Calculated properties

Q: What does r2SCAN molecular dynamics give for one impact of a neutral 25 eV Kr atom on bare Cu(111) (incident along the normal, on a line that passes 0.71 Å from Cu at the top and 1.90 Å from Cu at the top, slab at 0 K, depths below the host's highest atom, negative above it) (remark: one trajectory, not a mean)?
A: The distance from the projectile to its nearest atom (at 54.4 fs) is 2.02 Å, the distance from the projectile to its nearest atom (at 95.3 fs) is 2.50 Å, the distance from the projectile to its nearest atom (at 175.7 fs) is 3.15 Å, the distance from the projectile to its nearest atom (at 247.4 fs) is 3.67 Å, the distance from the projectile to its nearest atom (at 285.3 fs) is 4.06 Å and the distance from the projectile to its nearest atom (at 355.7 fs) is 4.40 Å.

Task: estimate the DFT (r2SCAN) result for vacancy-assisted yttrium migration in hexagonal MoC (P-6m2, hexagonal) (Mo-site substitutional–vacancy pair, vacancy also on the Mo site).
Answer: Bader charge of Y (in the lowest state) 1.68 e, magnetic moment of Y (in the lowest state) 0 μB, relaxation volume (in the lowest state) 6.7 Å³, shortest Y-C distance (in the lowest state) 2.31 Å and shortest Y-Mo distance (in the lowest state) 2.99 Å

Q: What does HSE06 on r2SCAN geometries give for tungsten interstitial migration in hexagonal TaN (P-62m, hexagonal) (remark: not checked against measurements; a hybrid on so coarse a k-mesh is unreliable in a metal)?
A: The migration barrier (within the (001) plane) is 2.39 eV.

Q: What does DFT (r2SCAN) give for vacancy-assisted potassium migration in trigonal Ta2N (P-31m, trigonal) (Ta-site substitutional–vacancy pair, vacancy also on the Ta site) (remark: not checked against measurements; activation energies built on it missed their lab check)?
A: The migration barrier (within the (001) plane) is 5.15 eV, the upper bound on the migration barrier (in all three dimensions) is 5.44 eV and the top of the highest hop in which the guest moves (above the lowest guest-vacancy pair) is 4.48 eV.

Task: estimate the DD-r2SCAN result for a pair made of beryllium incorporated on the silicon sublattice and magnesium incorporated on the silicon sublattice (Be(Si)–Mg(Si)) in 4H-SiC (P6_3mc, hexagonal) (hexagonal–hexagonal Si site pair, spin magnetic moment 1 μB at charge -1 and 0 μB at charge -2, in a higher-lying local minimum at charge -2) (remark: the spin is unsure).
Answer: mass-weighted displacement ΔQ between the charge states (-1/-2) 0.80 amu^½ Å and largest displacement of an atom between the charge states (-1/-2) 0.08 Å

Task: estimate the PBE0-D3(BJ) on a saddle from the learned potential OrbMol-v2 result for the gas-phase formation of Co(CH3)(CO)3 and Al(CH2CHCH2)(CH3)2 from Co(CH2CHCH2)(CO)3 and Al(CH3)3 via ligand exchange (remark: not checked against measurements; DFT didn't confirm this saddle).
Answer: transition-state electronic energy relative to the separated reactants (singlet path, step 1 of 2) 50.6 kJ/mol

Task: estimate the hybrid DFT (HSE06) result for a pair made of titanium incorporated on the hafnium sublattice and zirconium incorporated on the hafnium sublattice (Ti(Hf)–Zr(Hf)) in m-HfO2 (charge +1, spin 1/2, about C1 symmetry, nucleus: O with 3 Hf at 2.03 to 2.19 Å, 2.76 Å from the atom with the most spin) (remark: the sign means little, as η is near 1).
Answer: quadrupole coupling eQVzz/h of ¹⁷O -1.31 MHz and field-gradient asymmetry η 0.95

Task: estimate the ωB97X-D3(BJ) result for the gas-phase formation of RhH3 and SiH3Cl from RhH2Cl and SiH4 via ligand exchange.
Answer: Rh-H distance (new bond in the first product) 1.51 Å, Rh-H Mayer bond order (new bond in the first product) 0.96, Hirshfeld charge on the Rh in the first product 0.23 e, Si-Cl distance (new bond in the second product) 2.05 Å, Si-Cl Mayer bond order (new bond in the second product) 1.13 and Hirshfeld charge on the Si in the second product 0.34 e

Q: What does r2SCAN+rVV10 give for a metal-ferroelectric-metal stack of (001)-oriented P4mm KNbO3 and V(001) electrodes at zero bias (17 cation planes thick, ending in KO, bcc V strained to fit the film, started as one domain, polarity named as it started) (remark: not checked against measurements)?
A: The mean out-of-plane polar cation-anion offset in the bulk is 0.14 Å.

Q: What does DFT (r2SCAN) give for a vacancy of Zn next to interstitial H in ZnTe (F-43m) (charge -1, C3v symmetry, atom: the defect's H, with 1 Te as neighbours)?
A: The on-site force constant (stiffest axis, with all other atoms held) is 14.9 eV/Å², the on-site force constant (middle axis, with all other atoms held) is 0.54 eV/Å², the on-site force constant (softest axis, with all other atoms held) is 0.53 eV/Å² and the harmonic zero-point energy with H less that with D is 50 meV.

Task: estimate the r2SCAN+rVV10 result for the reaction SiH2Cl2 → SiH2Cl* + Cl* (dissociative adsorption) on bare anatase TiO2(101) (1.16 nm² cell) (remark: this method missed its lab check on barriers; other bonds change too).
Answer: activation barrier (from the adsorbed state) 0.32 eV, transition-state energy (relative to the separated reactants) -0.43 eV, reverse barrier (from an intermediate) 1.12 eV and overall barrier (largest rise from any state to a later one) 0.32 eV

Q: What does rev-vdW-DF2 give for HI on Al-terminated NiAl(100) (remark: this method missed its lab check on binding energies; some starts fell apart, so it may be short-lived)?
A: The harmonic free energy of adsorption at 10 Pa (200 °C) is 0.70 eV, the harmonic free energy of adsorption at 10 Pa (300 °C) is 0.90 eV and the harmonic free energy of adsorption at 10 Pa (400 °C) is 1.10 eV.